Simulation summary

baddeleyite (zirconia), Hf-Si pair (Hf$_{\mathrm{Zr}}$–Si$_{\mathrm{Zr}}$), charge -1, spin 1/2, about C1 symmetry, nucleus: Zr with 7 O at 2.03 to 2.31 Å, 2.93 Å from the atom with the most spin; PBEsol on HSE06 geometries; quadrupole coupling eQVzz/h of ⁹¹Zr: -23.7 MHz; net spin on the atom (in its Voronoi cell): 0.004 electrons
a-In–Ga–Zn–O with cation ratio In:Ga:Zn = 1:2:1, O atom (bonded to 2 Ga and 1 Zn; 3.09 Å from the defect) at interstitial H (charge -1; as a hydroxyl; nearest metals Zn at 2.5 Å, Zn at 2.5 Å, Ga at 2.6 Å, Ga at 2.6 Å and Ga at 2.9 Å); DFT (r2SCAN) (remark: not checked against measurements; a learned potential made the glass; metals trap two of the electrons, and in HSE06 such forms are almost never as stable as charge +1; includes a lasting rearrangement of the glass; without the cell's charged background, about 0.2 eV higher per unit of positive charge; with the core hole its sign may differ); initial-state O 1s binding-energy shift (relative to its element's mean in the defect-free film): 0.06 eV; initial-state O 1s binding-energy shift (relative to the same atom without the defect): -0.14 eV
wurtzite gallium nitride (No. 186), Fe-N pair (Fe$_{\mathrm{Ga}}$–N$_{\mathrm{i}}$), charge -1, spin 3/2, about Cs symmetry, nucleus: Ga with 4 N at 1.86 to 1.94 Å, 3.35 Å from the atom with the most spin, mean of 2 alike; hybrid DFT (HSE06); quadrupole coupling eQVzz/h of ⁶⁹Ga: -14.8 MHz; field-gradient asymmetry η: 0.44; net spin on the atom (in its Voronoi cell): 0.001 electrons; net s spin on the atom (in its PAW sphere): 0.003 electrons; net p spin on the atom (in its PAW sphere): 0.003 electrons; net d spin on the atom (in its PAW sphere): -0.002 electrons
amorphous SiOCN with 11 at.% H (Si$_{40}$O$_{40}$N$_{18}$C$_{10}$H$_{14}$ model), reaction Si-O + H2S → Si-SH + H-O of one molecule with one Si-O bond, one typical site, d(Si–O) = 1.61 Å, ∠Si–O–Si = 152°, attacked Si coordination 2 O + 1 N + 1 C, leaving O coordination 2 Si; PBE0-D3(BJ) on r2SCAN+rVV10 geometries (remark: barely checked against measurements; the glass is a bond-switching model; probably about 0.2 eV too low, to judge by coupled cluster on molecules; the attacked bond doesn't fully break); transition-state energy (relative to the free gas and the empty glass): 2.30 eV; activation barrier (from the molecule's lowest state beside the bond): 1.93 eV
amorphous In-Ga-O with In:Ga = 1:2, O atom (bonded to 3 Ga; 2.44 Å from the defect) at interstitial H (charge -1; as H on metal; nearest metals Ga at 1.6 Å, Ga at 2.0 Å, Ga at 2.9 Å, Ga at 3.0 Å and In at 3.1 Å); DFT (r2SCAN) (remark: not checked against measurements; a learned potential made the glass; usually not the lowest form at this charge; without the cell's charged background, about 0.2 eV higher per unit of positive charge; with the core hole its sign may differ); initial-state O 1s binding-energy shift (relative to its element's mean in the defect-free film): 0.03 eV; initial-state O 1s binding-energy shift (relative to the same atom without the defect): -0.56 eV
SiO2 on the polar faces of 4H-SiC, O vacancy (charge +2; 2.7 Å into the amorphous SiO2 from the interface at the Si face (0001) of 4H-SiC; nearest its centre are Si at 1.3 Å, Si at 1.4 Å and O at 2.3 Å) in a stack; PBEsol on HSE06 geometries (remark: atoms' shifts narrowly missed their lab check; one small model of the interface); initial-state O 1s binding-energy shift caused by the defect (one atom 2.7 Å from the defect's centre): 0.31 eV; initial-state O 1s binding-energy shift caused by the defect (one atom 3.2 Å from the defect's centre): 0.84 eV; initial-state Si 2p binding-energy shift caused by the defect (one atom 3.4 Å from the defect's centre): 0.31 eV; initial-state O 1s binding-energy shift caused by the defect (one atom 3.5 Å from the defect's centre, the lower in value of 2 sorts there): 0.41 eV; initial-state O 1s binding-energy shift caused by the defect (one atom 3.5 Å from the defect's centre, the higher in value of 2 sorts there): 0.61 eV; initial-state Si 2p binding-energy shift caused by the defect (one atom 3.7 Å from the defect's centre): 1.42 eV
amorphous SiO$_2$ with 1.4 free OH groups per square nanometre, reaction Si(OCH3)3* + CH3OH(g) → Si(OCH3)4* + H* (on O) at a top Si atom (originally bonded to 4 O), lateral cell area of 1.45 nm²; HSE06-D3(BJ)//r2SCAN+rVV10 (remark: not checked against measurements; a state may be metastable; another Si also takes a fifth neighbour, which the equation doesn't show; one patch of a glass that a learned potential made; the site is in a strained three-membered ring; the surface is metastable, as it has a lower form); reaction energy of the ligand's uptake: -0.42 eV
o-hafnium oxide (No. 29), La-Y pair (La$_{\mathrm{Hf}}$–Y$_{\mathrm{Hf}}$), charge -1, spin 1/2, about C1 symmetry, nucleus: O with 1 O at 2.12 Å, 3 Hf at 2.18 to 2.23 Å and 1 Y at 2.40 Å, 2.12 Å from the atom with the most spin; hybrid DFT (HSE06) (remark: this charge is never the stable one; the electron may be partly the host's own); principal ¹⁷O hyperfine value (smallest in size): -6.82 MHz; principal ¹⁷O hyperfine value (middle in size): -7.11 MHz; principal ¹⁷O hyperfine value (largest in size): -184 MHz; core-polarization part of the isotropic ¹⁷O hyperfine coupling: 50.3 MHz
a shorted capacitor of wurtzite Al0.67Sc0.33N (0001) on Pt(111) and under Au(111), 8 cation planes thick, ordered alloy with zigzag chains of the rarer cation, fcc Pt and fcc Au strained to fit the film, abrupt single-domain model; PBEsol with a finer k-mesh on r2SCAN+rVV10 geometries (remark: not checked against measurements); energy difference between the polarities (polarized up minus down): -0.18 J/m²
cleavage of the Si-N bond in Si(NH$_2$)$_2$(OH)-NHSiH$_3$ (a Si3N4 model cluster) by aqueous F⁻, 1 M etchant, 4 more waters treated explicitly, associative channel; r2SCAN-D4/SMD//B3LYP-D4 (remark: this method missed its lab check; ωB97M-V's Si-N barriers are far below those from measured etch rates); Gibbs energy barrier at 25 °C (largest rise from the reactants or any minimum reached first): 47.6 kJ/mol; log10 of the Eyring rate per bond in s⁻¹ (25 °C, 1 mol/L of etchant): 4.5
interstitial oxygen near the interface between amorphous HfO$_2$ and the underlying amorphous InGaZnO$_4$, d = 0.7 Å from interface 2 (a-InGaZnO$_4$ side), Hf_1In_1O_1 neighbour shell at q = +1, Hf_2In_1 at q = -2; hybrid DFT (HSE06) (remark: one site in one model); net spin moment (charge state 0): 0.00 μB; length of the O atom's shortest bond, to O (charge state 0): 1.439 Å; intrinsic atomic orbital (IAO) charge of the O atom (charge state 0): -0.46 e
zincblende aluminum arsenide (No. 216), Se substituting for As (Se$_{\mathrm{As}}$), net charge +1 e; DFT (r2SCAN); Bader charge of Al (mean over 4 atoms 2.6 Å from the defect's centre): 2.00 e; Bader charge of As (mean over 12 atoms 4.0 Å from the defect's centre): -1.99 e
single Co adatom on one layer of pseudomorphic Ni on Cu(111); transition-state theory on RPBE with PBEsol's prefactor (remark: not checked against measurements; the added element's arrangement is assumed); rate per path of hopping in the easiest direction (25 °C): 4.7e+10 s⁻¹; rate per path of hopping in the easiest direction (100 °C): 1.1e+11 s⁻¹
β-silicon nitride (No. 176), C substituting for N (C$_{\mathrm{N}}$), C_N on the 2c site (3-fold axis), q = +1, off-centre relaxation; hybrid DFT (HSE06); distance from C to N (the nearest N among the neighbors of C and of its starting site): 1.68 Å; stretching force constant between C and N (the nearest N among the neighbors of C and of its starting site): 2.7 eV/Å²; distance from C to Si (the 3 nearest Si among the neighbors of C and of its starting site): 1.90 Å; stretching force constant between C and Si (the 3 nearest Si among the neighbors of C and of its starting site): 10.7 eV/Å²
C on O's site near the interface of amorphous SiO2 on amorphous InGaZnO4, 1.7 Å into the amorphous InGaZnO4 from interface 1; TASK (remark: one site in one model; the glass itself may hold the carrier; includes a wider rearrangement of the stack; an unsure charge correction; its depth differs with its charge; the same calculation in HSE06 missed its lab check); transition level above valence band of amorphous InGaZnO4 (+6/+4): 1.73 eV
bare rutile TiO2(110), ordered monolayer of the thiol C12H23F3S (R-SH → RS* + H*, R = 12,12,12-trifluorododecyl, H* on a surface anion); BEEF-vdW on rev-vdW-DF2 geometries (remark: this kind of calculation missed its lab check; sensitive to the slab's thickness; at one density or more, not every molecule is bonded to the surface; at one density or more, protons moved, so the layer isn't quite the equation's product); packing density with the lowest energy per molecule (out of 2.61, 3.49 and 3.92): 2.61 molecules/nm²
α-calcium fluoride, F-F pair (F$_{\mathrm{i}}$–F$_{\mathrm{i}}$), ground-state configuration in each charge state; hybrid DFT (HSE06) (remark: the supercell may bias an open shell's anisotropy; not checked against measurements); lowest principal value of the elastic dipole (positive if it expands the crystal) (charge 0): 6.2 eV; middle principal value of the elastic dipole (positive if it expands the crystal) (charge 0): 8.9 eV; highest principal value of the elastic dipole (positive if it expands the crystal) (charge 0): 11.3 eV
non-crystalline InGaZnO$_4$, Zn atom (bonded to 4 O; 3.88 Å from the defect) at an O vacancy holding one H (charge -1; as H on metal; the missing O was bonded to 1 Ga and 3 Zn; nearest metals Zn at 1.6 Å, Zn at 1.8 Å, Ga at 1.9 Å, Zn at 2.0 Å and In at 3.4 Å); HSE06 on r2SCAN geometries (remark: such values missed their lab check; a learned potential made the glass; metals trap two of the electrons, and in HSE06 such forms are almost never as stable as charge +1); quadrupole coupling C_Q of ⁶⁷Zn: 15.5 MHz
clean Si(111)-2×2 with adatoms, reaction In(CH3)3(g) → In(CH3)2* + CH3* (dissociative adsorption; In(CH3)2 goes to the Si rest atom and CH3 to the Si adatom) at an adatom and the nearest rest atom (bare Si and bare Si), 1.54 nm² cell; rev-vdW-DF2//r2SCAN+rVV10 (remark: not checked against measurements); adsorption energy before reaction (negative if bound): -1.05 eV; reaction energy (from the separated reactants to the product): -2.58 eV
amorphous Ga-Zn-O with Ga:Zn = 1:1, Zn atom (neighbours O at 1.90, 1.97 and 2.05 Å; H at 1.65 Å; nearest metal Zn at 2.99 Å; 1.65 Å from the defect) at interstitial H (charge -1; as H on metal; nearest metals Zn at 1.6 Å, Zn at 1.8 Å, Ga at 2.8 Å, Zn at 2.9 Å and Zn at 2.9 Å); HSE06 ΔSCF on r2SCAN geometries (remark: not checked against measurements; a learned potential made the glass; usually not the lowest form at this charge; without the cell's charged background, about 0.2 eV higher per unit of positive charge); core-level Zn 2p binding-energy shift (relative to its element's mean in the defect-free film): -0.50 eV
Ga dangling bond (backed by two As and one O) with added Cl near the interface of Al2O3 on Ga-terminated GaAs(001), depth 0.7 Å in GaAs from interface 1, upper cation-terminated GaAs(001)/Al$_2$O$_3$ interface; DFT (r2SCAN) (remark: one site in one model; the site was built around H, so may be tight; a lower structure may be missing; the passivant also bonds to other atoms; not checked against measurements); passivation reaction energy (negative if exothermic) exchanging atoms with Cl2 molecules (Fermi level at mid-gap of GaAs): -2.00 eV; passivation reaction energy (negative if exothermic) from HCl, releasing 1/2 H2 (Fermi level at mid-gap of GaAs): -1.03 eV
a shorted capacitor of polar (Pca21) ZrO2 (001) between W(110) electrodes, 8 cation planes thick, bcc W strained to fit the film, abrupt single-domain model, polarization counted from cubic fluorite, with 1/2 O removed and 1/2 N added for each outermost cation at its top interface, polarized away from the top interface; TASK on r2SCAN+rVV10 geometries (remark: not checked against measurements); out-of-plane electric field in the film (negative if it opposes the polarization): 2.7 MV/cm
tantalum nitride (No. 187), P hopping between interstitial positions, minimum-energy state with P replacing and expelling an N atom, at the highest saddle for diffusion within the (001) plane, 3 N and 3 Ta around P; DFT (r2SCAN); vibrational energy ħω of P in the fixed host (lower of two modes across the path): 63 meV; vibrational energy ħω of P in the fixed host (higher of two modes across the path): 70 meV
reaction Ru(hfac)2(CO)2* → Ru(hfac)2(CO)* + CO* on Ru(0001) precovered with 12.6 Si per nm², 1.59 nm² cell, hfac: hexafluoroacetylacetonate; harmonic transition-state theory on r2SCAN+rVV10//rev-vdW-DF2 (remark: the same calculation in rev-vdW-DF2 missed its lab check on clean surfaces' barriers; the layer has a lower arrangement that the search missed; the surface itself rearranges; the search may have missed a lower arrangement of the layer; may be too fast, as any rise to the separated fragments isn't counted); log10 of the reaction probability per collision from the gas (300 °C): -3.4